crystal & symmetry & system & functional & remark & E_surf [J m-2] \\
\hline
Cd₃CuGdHg₇Se₈Te₄ & P1 & (21̄0)-oriented surface & r²SCAN+rVV10 & - & 0.30 \\
Zr7Sn16TcO47F & Cm & (111) surface & r2SCAN & - & 1.16 \\
TbIrSi & Pnma & (201) surface & PBEsol & - & 1.61 \\
IrOTi₃ & Cmcm & (001)-oriented surface & r2SCAN & - & 2.33 \\
N₂₀Nb₁₂Ta₇ & P6̄m2 & (0001)-oriented surface & r2SCAN & - & 1.10 \\
Ge₂Rh₃ & P3̄m1 & (0001)-oriented surface & r2SCAN & - & 1.54 \\
Hf₂InNi₂Sb & I4̄2d & (001)-oriented surface, no spin & r2SCAN & - & 2.02 \\
HfS₄Si & C2/m & (001)-oriented surface & r2SCAN & - & 0.03 \\
Ge₇HfSc₂Te₁₂ & C2/m & (111)-oriented surface & r²SCAN+rVV10 & - & 0.44 \\
F₃₂Ge₇Hf₃TcTi & P1 & (21̄1)-oriented surface & r²SCAN+rVV10 & may be polar & 0.22 \\
CuCrO4 & P21 & (101) surface & r²SCAN+U+rVV10 & perhaps lowered by a distortion & 0.45 \\
GeTa₄Te₄ & Ibam & (010)-oriented surface & r²SCAN+rVV10 & - & 0.15 \\
RhSn₄Sr & Cmcm & (041)-oriented surface & r2SCAN & - & 0.59 \\
AgLa₃Mg₃Ni₂ & P6̄2m & (202̄1)-oriented surface, no spin & PBEsol & - & 0.96 \\
BiS₂ & C2/m & (203̄)-oriented surface & r²SCAN+rVV10 & may be polar & 0.56 \\
Ge₂Os₅Ti₃ & I4/m & (211)-oriented surface & r2SCAN & may be polar & 2.88 \\
Lu₆MgPt₇ & R3̄ & (022̄1)-oriented surface & r2SCAN & - & 1.37 \\
ordered GaSb₀.₂₅As₀.₇₅ & P3m1 & (101̄6)-oriented surface & r²SCAN+rVV10 & - & 0.80 \\
CsO₈V₄ & Cm & (001)-oriented surface & r2SCAN & may be polar & 0.43 \\
IrPS & P2₁3 & (201)-oriented surface & r²SCAN+rVV10 & - & 2.33 \\
CdS₄Tb₂ & Pnma & (111)-oriented surface & r2SCAN & - & 0.74 \\
O₁₀P₂Zn₅ & I4̄2d & (100)-oriented surface & r²SCAN+rVV10 & - & 1.37 \\
As₅Ho₃O₁₂ & R3 & (101̄1)-oriented surface & r2SCAN & perhaps lowered by a distortion & 0.80 \\
Ag₇Hg₃LiSe₈Sn₄TcTe₈ & P1 & (1̄11)-oriented surface & r²SCAN+rVV10 & - & 0.37 \\
Ba₂BrP₇ & P2₁/m & (111)-oriented surface & r2SCAN & - & 0.29 \\
B4As3P & I-42m & (103) surface & r2SCAN & - & 1.89 \\
α-MnTe & - & (101̄0)-oriented surface & r2SCAN & - & 0.44 \\
B₆CuNi₅ & Amm2 & (011)-oriented surface, no spin & r2SCAN & - & 1.50 \\
AsBiO₆Si & P312 & (101̄1)-oriented surface & r2SCAN & - & 0.91 \\
orthorhombic BCr₂ & - & (101)-oriented surface & r2SCAN & - & 3.19 \\
Hf₄KN₉Nb₂ & Cmcm & (001)-oriented surface & r2SCAN & - & 0.29 \\
Ba₉Ca₃Fe₈La₄O₃₀ & P1 & (111̄)-oriented surface & r²SCAN+U & - & 1.00 \\